Computed values

gaseous CF3CF=CHF, name: (Z)-1,2,3,3,3-pentafluoropropene by CCSD(T)//ωB97X-D3(BJ) (remark: not checked against measurements; the ion is twisted about the double bond; the ion is at best metastable) -> VDE of the anion 1.30 eV
gaseous B(SiH3), name: (silyl)boron by CCSD(T)//ωB97X-D3(BJ) (remark: not checked against measurements; spin-contaminated) -> VDE of the anion 1.10 eV
gaseous VO2Cl, name: chlorodioxovanadium by ωB97M-V//ωB97X-D3(BJ) (remark: not checked against measurements; unsure, as CCSD(T) disagrees; the double hybrid and the other functionals disagree) -> VDE of the anion 3.52 eV
gaseous RhMeCl2, name: dichloro(methyl)rhodium by PBE0-D3(BJ)//ωB97X-D3(BJ) (remark: not checked against measurements) -> VDE of the anion 3.32 eV
gaseous TaOI, name: iodooxotantalum by B2GP-PLYP-D3(BJ)//ωB97X-D3(BJ) (remark: not checked against measurements; probably a little low, as the bonds to iodine come out too short) -> VDE of the anion 1.91 eV
gaseous LaCp, name: (cyclopentadienyl)lanthanum by ωB97M-V//ωB97X-D3(BJ) (remark: not checked against measurements; spin-contaminated) -> VDE of the anion 0.54 eV
gaseous Fe(dmbd)(CO)2, name: dicarbonyl(2,3-dimethylbutadiene)iron by PBE0-D3(BJ)//ωB97X-D3(BJ) (remark: not checked against measurements) -> VDE of the anion 1.91 eV
gaseous ReBr, name: rhenium monobromide by r²SCAN-D4//ωB97X-D3(BJ) (remark: not checked against measurements) -> VDE of the anion 1.67 eV
gaseous SeH(tBu), name: (tert-butyl)hydridoselenium by ωB97M-V//ωB97X-D3(BJ) (remark: not checked against measurements; spin-contaminated; the ion is at best metastable) -> vertical detachment energy (VDE) of the anion as a loosely bound fragment complex 2.29 eV
gaseous RhCp(NMe3), name: (cyclopentadienyl)(trimethylamine)rhodium by PBE0-D3(BJ)//ωB97X-D3(BJ) (remark: not checked against measurements; a ground state's spin is unsure; the ion is at best metastable) -> VDE of the anion 0.44 eV
gaseous TaCl2I, name: dichloroiodotantalum by ωB97M-V//ωB97X-D3(BJ) (remark: not checked against measurements; probably a little low, as the bonds to iodine come out too short) -> VDE of the anion 1.88 eV
gaseous CF2=CFCH=CH2, name: 1,1,2-trifluoro-1,3-butadiene by CCSD(T)//ωB97X-D3(BJ) (remark: not checked against measurements; spin-contaminated) -> VDE of the anion 1.00 eV
gaseous Ta(NtBu)Br, name: bromo(tert-butylimido)tantalum by B2GP-PLYP-D3(BJ)//ωB97X-D3(BJ) (remark: not checked against measurements) -> VDE of the anion 1.90 eV
gaseous Cu(acac)(NH3), name: (acetylacetonato)(ammine)copper by PBE0-D3(BJ)//ωB97X-D3(BJ) (remark: not checked against measurements; the ion is at best metastable) -> vertical detachment energy (VDE) of the anion as a loosely bound fragment complex 1.07 eV
gaseous Co(NO), name: nitrosylcobalt by PBE0-D3(BJ)//ωB97X-D3(BJ) (remark: not checked against measurements; not a one-electron transition, so may not be a spectrum's first strong band) -> VDE of the anion 1.45 eV
gaseous Mn(allyl)2, name: bis(allyl)manganese by B2GP-PLYP-D3(BJ)//ωB97X-D3(BJ) (remark: not checked against measurements; a ground state's spin is unsure) -> VDE of the anion 0.77 eV